DFT results

Compound, Space group, Case, Theory, Remark, Surface energy per unit area [J m⁻²]
CsPbBiCl6 (11-20), "P312, No. 149", 7.3 Å thick, PET-OMat-S (machine-learned potential), -, 0.11
Ta2WMo3N4 (110), "P4mm, No. 99", 8.5 Å thick, DFT (r2SCAN), -, 2.23
CaLaPTe, R3m, "(11-20) surface, 6.5 Å film", DFT (r2SCAN), -, 1.00
Pd2In (110), "C2/m, No. 12", 3.7 Å thick, DFT-PBEsol, -, 1.55
Ta6W5Al, Immm, "(001) surface, 13.6 Å film", r²SCAN+rVV10, -, 3.48
Mg4Pd3Au (11-20), "R-3m, No. 166", 11.2 Å thick, r²SCAN+D3(BJ)-ATM, -, 1.31
ferberite (FeWO4), -, "(001)-oriented surface, 4.9 Å thick", r²SCAN+rVV10, doubtful: it includes the strain energy of another functional's geometry, 1.08
Ni5Ga2Si (100), "I4/mmm, No. 139", 7.3 Å thick, DFT-PBEsol, -, 1.81
Cd6S5Te (100), "C2, No. 5", 12.6 Å thick, DFT-PBEsol, -, 0.42
CoNi3 (110), "P4/mmm, No. 123", 5.2 Å thick, optPBE-vdW, doubtful: it includes the strain energy of another functional's geometry, 2.41
TiPd8 (001), "I4/mmm, No. 139", 7.7 Å thick, MS-PBEl, doubtful: it includes the strain energy of another functional's geometry, 1.84
L12 FePd3 (311), "Pm-3m, No. 221", 3.5 Å thick, MEAM (force field), -, 1.86